Computed values

VPdSe$_{4}$ (Cm, no. 8); r2SCAN+rVV10; elastic constant (C11): 37.2 GPa; elastic constant (C12): 15.8 GPa; elastic constant (C13): 18.1 GPa; elastic constant (C22): 111 GPa; elastic constant (C23): 38.6 GPa; elastic constant (C33): 101 GPa
CrMoY$_{2}$Si$_{2}$C (Cm, no. 8); r²SCAN; elastic constant (C44): 109 GPa; elastic constant (C55): 83.0 GPa; elastic constant (C66): 81.1 GPa; elastic constant (C15): 27.5 GPa; elastic constant (C25): -2.0 GPa; elastic constant (C35): -4.2 GPa
Ga$_{3}$CuYb (C2/m, no. 12); r²SCAN; elastic constant (C44): 38.5 GPa; elastic constant (C55): 37.6 GPa; elastic constant (C66): 42.4 GPa; elastic constant (C15): -5.2 GPa; elastic constant (C25): 12.9 GPa; elastic constant (C35): 4.0 GPa
V$_{2}$NaO$_{5}$ (Pmn2$_{1}$, no. 31); r2SCAN+U; elastic constant (C11): 184 GPa; elastic constant (C12): 31.9 GPa; elastic constant (C13): 91.7 GPa; elastic constant (C22): 38.8 GPa; elastic constant (C23): 20.8 GPa; elastic constant (C33): 181 GPa
C$_{10}$H$_{12}$O$_{4}$S (P2$_{1}$, no. 4); r2SCAN+rVV10; elastic constant (C46): -2.4 GPa
C12H12O6P2Pb (C2/c); r2SCAN+rVV10; elastic constant (C11): 35.8 GPa; elastic constant (C12): 12.0 GPa; elastic constant (C13): 13.7 GPa; elastic constant (C22): 22.4 GPa; elastic constant (C23): 17.2 GPa; elastic constant (C33): 37.3 GPa
AlMn$_{4}$W (F$\bar{4}$3m, no. 216); r²SCAN; elastic constant (C11): 281 GPa; elastic constant (C12): 103 GPa; elastic constant (C44): 105 GPa
SrCoGe2O6 (C2/c); r2SCAN+U; elastic constant (C44): 49.9 GPa; elastic constant (C55): 49.9 GPa; elastic constant (C66): 58.4 GPa; elastic constant (C15): 11.1 GPa; elastic constant (C25): 6.0 GPa; elastic constant (C35): 6.8 GPa
Ir$_{4}$Eu$_{3}$Ge$_{4}$ (I$\bar{4}$3m, no. 217); r²SCAN; elastic constant (C11): 204 GPa; elastic constant (C12): 95.4 GPa; elastic constant (C44): 49.6 GPa
TaGaO$_{4}$ (Pbcn, no. 60); r²SCAN; elastic constant (C44): 120 GPa; elastic constant (C55): 199 GPa; elastic constant (C66): 120 GPa
ZnAg$_{6}$F$_{8}$ (R$\bar{3}$, no. 148); r²SCAN; elastic constant (C15): 3.4 GPa
ZnAu$_{2}$Sc (Fm$\bar{3}$m, no. 225); r²SCAN; elastic constant (C11): 139 GPa; elastic constant (C12): 114 GPa; elastic constant (C44): 33.1 GPa
Eu2PdH4 (Pnma); r²SCAN; elastic constant (C44): 27.7 GPa; elastic constant (C55): 21.5 GPa; elastic constant (C66): 29.4 GPa
PbFe$_{2}$As$_{2}$O$_{10}$H$_{2}$ (C2/m, no. 12); r2SCAN+U; elastic constant (C44): 48.8 GPa; elastic constant (C55): 50.0 GPa; elastic constant (C66): 48.6 GPa; elastic constant (C15): 20.4 GPa; elastic constant (C25): 3.0 GPa; elastic constant (C35): -4.4 GPa
ZnNiCa (C2/m, no. 12); r²SCAN; elastic constant (C44): 25.4 GPa; elastic constant (C55): 24.1 GPa; elastic constant (C66): 35.9 GPa; elastic constant (C15): -5.5 GPa; elastic constant (C25): 3.5 GPa; elastic constant (C35): 3.7 GPa
C$_{4}$H$_{10}$CaN$_{2}$O$_{5}$ (P$\bar{1}$, no. 2); r2SCAN+rVV10; elastic constant (C45): 1.8 GPa; elastic constant (C46): 0.5 GPa; elastic constant (C56): 2.1 GPa
Sc$_{4}$AsTeSe$_{2}$ (P2/m, no. 10); r²SCAN; elastic constant (C11): 141 GPa; elastic constant (C12): 45.8 GPa; elastic constant (C13): 54.5 GPa; elastic constant (C22): 143 GPa; elastic constant (C23): 56.0 GPa; elastic constant (C33): 131 GPa
MoVNbTa (Imm2, no. 44); r²SCAN; elastic constant (C11): 291 GPa; elastic constant (C12): 144 GPa; elastic constant (C13): 123 GPa; elastic constant (C22): 258 GPa; elastic constant (C23): 178 GPa; elastic constant (C33): 280 GPa
In$_{2}$Mg$_{5}$Ba (Immm, no. 71); r²SCAN; elastic constant (C44): 12.9 GPa; elastic constant (C55): 32.7 GPa; elastic constant (C66): 29.8 GPa
Mg$_{3}$Cs$_{2}$SiAs$_{4}$ (C222, no. 21); r2SCAN+rVV10; elastic constant (C44): 15.0 GPa; elastic constant (C55): 27.4 GPa; elastic constant (C66): 16.3 GPa
Pd$_{2}$Y$_{2}$La$_{3}$ (C2/m, no. 12); r²SCAN; elastic constant (C11): 52.8 GPa; elastic constant (C12): 33.0 GPa; elastic constant (C13): 25.9 GPa; elastic constant (C22): 83.5 GPa; elastic constant (C23): 34.6 GPa; elastic constant (C33): 60.2 GPa
FeZnBaF$_{7}$ (P2$_{1}$/c, no. 14); r2SCAN+U; elastic constant (C44): 31.4 GPa; elastic constant (C55): 32.0 GPa; elastic constant (C66): 33.5 GPa; elastic constant (C15): 7.8 GPa; elastic constant (C25): -5.6 GPa; elastic constant (C35): 6.2 GPa
YbHg2 (P6/mmm); r²SCAN; elastic constant (C11): 121 GPa; elastic constant (C12): 59.1 GPa; elastic constant (C13): 24.4 GPa; elastic constant (C33): 64.8 GPa; elastic constant (C44): 15.2 GPa
CrAsSe3 (Pnma); r2SCAN+rVV10; elastic constant (C44): 19.0 GPa; elastic constant (C55): 19.6 GPa; elastic constant (C66): 39.9 GPa
CaTi$_{2}$O$_{10}$P$_{2}$ (Fdd2, no. 43); r²SCAN; elastic constant (C11): 167 GPa; elastic constant (C12): 64.9 GPa; elastic constant (C13): 96.4 GPa; elastic constant (C22): 198 GPa; elastic constant (C23): 86.8 GPa; elastic constant (C33): 253 GPa
Sn$_{3}$AlPd$_{4}$Sr$_{2}$ (P$\bar{4}$m2, no. 115); r²SCAN; elastic constant (C11): 118 GPa; elastic constant (C12): 48.9 GPa; elastic constant (C13): 75.6 GPa; elastic constant (C33): 111 GPa; elastic constant (C44): 22.1 GPa; elastic constant (C66): 18.3 GPa
AuAgIrLa$_{2}$ (P4/nmm, no. 129); r²SCAN; elastic constant (C11): 98.4 GPa; elastic constant (C12): 63.9 GPa; elastic constant (C13): 55.5 GPa; elastic constant (C33): 111 GPa; elastic constant (C44): 26.0 GPa; elastic constant (C66): 30.9 GPa
Ag2HgSnSe2S2 (C2); r2SCAN+rVV10; elastic constant (C44): 17.3 GPa; elastic constant (C55): 11.2 GPa; elastic constant (C66): 18.5 GPa; elastic constant (C15): -4.3 GPa; elastic constant (C25): -0.7 GPa; elastic constant (C35): 5.4 GPa
GaPt$_{2}$Y$_{2}$ (C2/c, no. 15); r²SCAN; elastic constant (C46): 9.7 GPa
NaBrO2 (P2_1/c); r²SCAN; elastic constant (C46): -1.2 GPa
La3IrPt (C2/m); r²SCAN; elastic constant (C11): 64.9 GPa; elastic constant (C12): 44.2 GPa; elastic constant (C13): 41.3 GPa; elastic constant (C22): 92.7 GPa; elastic constant (C23): 50.6 GPa; elastic constant (C33): 83.9 GPa
Mo$_{3}$ZrNa$_{2}$O$_{12}$ (C2/c, no. 15); r²SCAN; elastic constant (C46): -5.9 GPa